First-principles data

amorphous InZnO_x (In/Zn = 1/5), O atom (bonded to 2 In and 2 Zn; 2.84 Å from the defect) at an O vacancy (charge 0; the missing O was bonded to 2 In and 2 Zn; nearest metals In at 1.2 Å, Zn at 2.0 Å, In at 2.5 Å, Zn at 2.7 Å and Zn at 3.6 Å) | r2SCAN (remark: not checked against measurements; a learned potential made the glass; with the core hole its sign may differ) | ΔE_B(O 1s, initial state) with respect to the pristine-film O average: -0.13 eV | O 1s binding energy shift in the initial-state approximation, relative to the same atom without the defect: 0.04 eV
amorphous InZnO_x (In/Zn = 2/1), O atom (bonded to 3 In; 2.77 Å from the defect) at an O vacancy with one H 2.7 Å away (charge -1; as H on metal; the missing O was bonded to 3 In and 1 Zn; the metals nearest to the vacant site are In at 1.5 Å, In at 2.1 Å, Zn at 2.2 Å, In at 2.4 Å and In at 3.7 Å) | r2SCAN (remark: not checked against measurements; a learned potential made the glass; it may ionize in a larger cell; metals trap two of the electrons, and in HSE06 such forms are almost never as stable as charge +1; without the cell's charged background, about 0.2 eV higher per unit of positive charge; with the core hole its sign may differ) | ΔE_B(O 1s, initial state) with respect to the pristine-film O average: -0.16 eV | O 1s binding energy shift in the initial-state approximation, relative to the same atom without the defect: 0.14 eV
amorphous mixed oxide of indium, gallium and zinc in the atomic proportions 1:3:6, O atom (bonded to 4 Zn; 3.30 Å from the defect) at an O vacancy (charge 0; the missing O was bonded to 1 Ga and 3 Zn; nearest metals Zn at 1.7 Å, Zn at 1.7 Å, Zn at 1.9 Å, Ga at 2.1 Å and Ga at 3.3 Å) | r2SCAN (remark: not checked against measurements; a learned potential made the glass; with the core hole its sign may differ) | ΔE_B(O 1s, initial state) with respect to the pristine-film O average: 0.03 eV | O 1s binding energy shift in the initial-state approximation, relative to the same atom without the defect: 0.05 eV
amorphous GaZnO_x (Ga/Zn = 2/1), O atom (bonded to 3 Ga; 3.01 Å from the defect) at an O vacancy (charge 0; the missing O was bonded to 2 Ga and 1 Zn; nearest metals Ga at 1.5 Å, Ga at 1.5 Å, Zn at 2.3 Å, Ga at 2.9 Å and Ga at 3.3 Å) | r2SCAN (remark: not checked against measurements; a learned potential made the glass; with the core hole its sign may differ) | ΔE_B(O 1s, initial state) with respect to the pristine-film O average: 0.06 eV | O 1s binding energy shift in the initial-state approximation, relative to the same atom without the defect: 0.12 eV
amorphous In-Ga-Zn oxide (In:Ga:Zn = 1:3:2), O atom (bonded to 2 Ga and 1 Zn; 2.88 Å from the defect) at an O vacancy holding one H (charge -1; as H on metal; the missing O was bonded to 2 Ga and 1 Zn; nearest metals Ga at 1.6 Å, Zn at 1.7 Å, Ga at 1.9 Å, Ga at 2.9 Å and Zn at 3.4 Å) | r2SCAN (remark: not checked against measurements; a learned potential made the glass; it may ionize in a larger cell; metals trap two of the electrons, and in HSE06 such forms are almost never as stable as charge +1; without the cell's charged background, about 0.2 eV higher per unit of positive charge; with the core hole its sign may differ) | ΔE_B(O 1s, initial state) with respect to the pristine-film O average: 0.07 eV | O 1s binding energy shift in the initial-state approximation, relative to the same atom without the defect: 0.12 eV
amorphous Ga-Zn oxide (Ga:Zn = 5:1), O atom (bonded to 3 Ga; to 2 Ga without the defect; 2.56 Å from the defect) at an O vacancy with one H 2.1 Å away (charge -1; as H on metal; the missing O was bonded to 3 Ga; the metals nearest to the vacant site are Ga at 1.5 Å, Ga at 1.6 Å, Ga at 2.1 Å, Ga at 3.2 Å and Zn at 3.3 Å) | r2SCAN (remark: not checked against measurements; a learned potential made the glass; metals trap two of the electrons; without the cell's charged background, about 0.2 eV higher per unit of positive charge; with the core hole its sign may differ) | ΔE_B(O 1s, initial state) with respect to the pristine-film O average: -0.23 eV | O 1s binding energy shift in the initial-state approximation, relative to the same atom without the defect: 0.36 eV
amorphous Ga2O3 (a-Ga2O3), O atom (bonded to 3 Ga; 3.64 Å from the defect) at interstitial H (charge +1; as a hydroxyl; nearest metals Ga at 2.4 Å, Ga at 2.4 Å, Ga at 2.8 Å, Ga at 3.0 Å and Ga at 3.3 Å) | r2SCAN (remark: not checked against measurements; a learned potential made the glass; without the cell's charged background, about 0.2 eV higher per unit of positive charge; with the core hole its sign may differ) | ΔE_B(O 1s, initial state) with respect to the pristine-film O average: 0.54 eV | O 1s binding energy shift in the initial-state approximation, relative to the same atom without the defect: 0.15 eV
amorphous mixed oxide of indium, gallium and zinc in the atomic proportions 3:1:1, O atom (bonded to 2 In and 2 Ga; to 1 In and 2 Ga without the defect; 3.38 Å from the defect) at interstitial H (charge -1; as a hydroxyl; nearest metals Zn at 2.5 Å, In at 2.6 Å, In at 2.6 Å, Ga at 2.6 Å and In at 2.9 Å) | r2SCAN (remark: not checked against measurements; a learned potential made the glass; metals trap two of the electrons, and in HSE06 such forms are almost never as stable as charge +1; includes a lasting rearrangement of the glass; without the cell's charged background, about 0.2 eV higher per unit of positive charge; with the core hole its sign may differ) | ΔE_B(O 1s, initial state) with respect to the pristine-film O average: 0.02 eV | O 1s binding energy shift in the initial-state approximation, relative to the same atom without the defect: -0.01 eV
amorphous mixed oxide of indium, gallium and zinc in the atomic proportions 1:2:1, O atom (bonded to 3 In and 1 Ga; to 2 In and 1 Ga without the defect; 3.59 Å from the defect) at an O vacancy (charge 0; the missing O was bonded to 2 In, 1 Ga and 1 Zn; nearest metals Zn at 1.7 Å, In at 2.1 Å, In at 2.1 Å, Ga at 2.5 Å and In at 3.3 Å) | r2SCAN (remark: not checked against measurements; a learned potential made the glass; with the core hole its sign may differ) | ΔE_B(O 1s, initial state) with respect to the pristine-film O average: -0.25 eV | O 1s binding energy shift in the initial-state approximation, relative to the same atom without the defect: 0.01 eV
amorphous mixed oxide of indium, gallium and zinc in the atomic proportions 2:3:1, O atom (bonded to 2 In and 1 Ga; 3.05 Å from the defect) at interstitial H (charge -1; as H on metal; nearest metals In at 1.8 Å, In at 2.1 Å, Ga at 2.7 Å, Ga at 2.8 Å and In at 3.2 Å) | r2SCAN (remark: not checked against measurements; a learned potential made the glass; the structure isn't a minimum in HSE06; usually not the lowest form at this charge; includes a lasting rearrangement of the glass; without the cell's charged background, about 0.2 eV higher per unit of positive charge; with the core hole its sign may differ) | ΔE_B(O 1s, initial state) with respect to the pristine-film O average: 0.06 eV | O 1s binding energy shift in the initial-state approximation, relative to the same atom without the defect: -0.03 eV
amorphous In-Ga-Zn oxide (In:Ga:Zn = 1:1:2), O atom (bonded to 2 Ga and 1 Zn; 3.38 Å from the defect) at interstitial H (charge -1; as H on metal; nearest metals Zn at 1.7 Å, Ga at 1.7 Å, Zn at 2.6 Å, Ga at 3.2 Å and In at 3.3 Å) | r2SCAN (remark: not checked against measurements; a learned potential made the glass; usually not the lowest form at this charge; includes a lasting rearrangement of the glass; without the cell's charged background, about 0.2 eV higher per unit of positive charge; with the core hole its sign may differ) | ΔE_B(O 1s, initial state) with respect to the pristine-film O average: 0.23 eV | O 1s binding energy shift in the initial-state approximation, relative to the same atom without the defect: 0.01 eV
amorphous InGaO_x (In/Ga = 1/5), O atom (bonded to 2 In and 1 Ga; to 1 In and 2 Ga without the defect; 2.80 Å from the defect) at an O vacancy holding one H (charge +1; as H on metal; the missing O was bonded to 1 In and 2 Ga; nearest metals Ga at 1.6 Å, In at 2.3 Å, Ga at 2.7 Å, Ga at 2.9 Å and Ga at 3.2 Å) | r2SCAN (remark: not checked against measurements; a learned potential made the glass; includes a lasting rearrangement of the glass; without the cell's charged background, about 0.2 eV higher per unit of positive charge; with the core hole its sign may differ) | ΔE_B(O 1s, initial state) with respect to the pristine-film O average: 0.23 eV | O 1s binding energy shift in the initial-state approximation, relative to the same atom without the defect: 0.69 eV
amorphous mixed oxide of indium, gallium and zinc in the atomic proportions 4:1:1, O atom (bonded to 1 In, 1 Ga and 2 Zn; 3.02 Å from the defect) at an O vacancy holding one H (charge +1; as H on metal; the missing O was bonded to 2 In, 1 Ga and 1 Zn; nearest metals Ga at 1.6 Å, Zn at 2.1 Å, In at 2.4 Å, In at 2.5 Å and Ga at 3.2 Å) | r2SCAN (remark: not checked against measurements; a learned potential made the glass; without the cell's charged background, about 0.2 eV higher per unit of positive charge; with the core hole its sign may differ) | ΔE_B(O 1s, initial state) with respect to the pristine-film O average: 0.18 eV | O 1s binding energy shift in the initial-state approximation, relative to the same atom without the defect: 0.05 eV
amorphous GaZnO_x (Ga/Zn = 1/5), O atom (bonded to 2 Ga and 2 Zn; 3.89 Å from the defect) at interstitial H (charge +1; as a hydroxyl; nearest metals Zn at 2.3 Å, Zn at 2.4 Å, Zn at 2.4 Å, Ga at 2.6 Å and Zn at 3.1 Å) | r2SCAN (remark: not checked against measurements; a learned potential made the glass; includes a lasting rearrangement of the glass; without the cell's charged background, about 0.2 eV higher per unit of positive charge; with the core hole its sign may differ) | ΔE_B(O 1s, initial state) with respect to the pristine-film O average: 0.66 eV | O 1s binding energy shift in the initial-state approximation, relative to the same atom without the defect: 0.08 eV
amorphous InZnO_x (In/Zn = 1/2), O atom (bonded to 1 In and 3 Zn; 2.96 Å from the defect) at an O vacancy holding one H (charge +1; as H on metal; the missing O was bonded to 2 In and 1 Zn; nearest metals Zn at 1.8 Å, In at 2.0 Å, In at 2.3 Å, In at 3.2 Å and Zn at 3.5 Å) | r2SCAN (remark: not checked against measurements; a learned potential made the glass; without the cell's charged background, about 0.2 eV higher per unit of positive charge; with the core hole its sign may differ) | ΔE_B(O 1s, initial state) with respect to the pristine-film O average: 0.37 eV | O 1s binding energy shift in the initial-state approximation, relative to the same atom without the defect: 0.09 eV
amorphous mixed oxide of indium, gallium and zinc in the atomic proportions 1:4:1, O atom (bonded to 2 Ga and 1 Zn; to 1 In and 2 Ga without the defect; 1.70 Å from the defect) at interstitial H (charge -1; as a hydroxyl; nearest metals Ga at 2.4 Å, In at 2.4 Å, Ga at 2.5 Å, Zn at 2.6 Å and Ga at 2.7 Å) | r2SCAN (remark: not checked against measurements; a learned potential made the glass; metals trap two of the electrons, and in HSE06 such forms are almost never as stable as charge +1; without the cell's charged background, about 0.2 eV higher per unit of positive charge; with the core hole its sign may differ) | ΔE_B(O 1s, initial state) with respect to the pristine-film O average: -0.57 eV | O 1s binding energy shift in the initial-state approximation, relative to the same atom without the defect: -0.81 eV